Computed values

r²SCAN+rVV10 run on (001) ScMgCu₂Sr₂Ba₂O₅TeSeF surface in No. 129 finished: ionization potential (semilocal DFT) = 1.64 eV, depth of the conduction band minimum below the vacuum level in semilocal DFT = 0.04 eV
r²SCAN+rVV10 run on (100) MgCs₂GeS₄ surface in No. 134 finished: ionization potential (semilocal DFT) = 4.29 eV, depth of the conduction band minimum below the vacuum level in semilocal DFT = 2.40 eV
r²SCAN+rVV10 run on KCuSnSe3 in C2/c, (001) surface, against: TiO2 finished: ionization potential (semilocal DFT) = 3.95 eV, depth of the conduction band minimum below the vacuum level in semilocal DFT = 3.74 eV
r²SCAN+rVV10 run on KGaO2 in I-42d, (110) surface, against: CdTe finished: ionization potential (semilocal DFT) = 5.93 eV, depth of the conduction band minimum below the vacuum level in semilocal DFT = 2.31 eV
r²SCAN run on (022̄1) rhombohedral AlBiO₃ surface (remark: from the mean of two faces 0.9 eV apart) finished: ionization potential (semilocal DFT) = 6.18 eV, depth of the conduction band minimum below the vacuum level in semilocal DFT = 2.74 eV
r²SCAN+rVV10 run on (100) TlLiO₂ surface in No. 141, against: TiO2 (remark: about 0.5 eV more on a face of like energy) finished: ionization potential (semilocal DFT) = 5.31 eV, depth of the conduction band minimum below the vacuum level in semilocal DFT = 4.69 eV
r²SCAN+rVV10 run on (001) GaCd₃S₄Cl surface in No. 82 finished: ionization potential (semilocal DFT) = 8.20 eV, depth of the conduction band minimum below the vacuum level in semilocal DFT = 6.55 eV
r²SCAN+rVV10 run on (100) V₃F₁₄ surface in No. 14 finished: ionization potential (semilocal DFT) = 7.57 eV, depth of the conduction band minimum below the vacuum level in semilocal DFT = 6.90 eV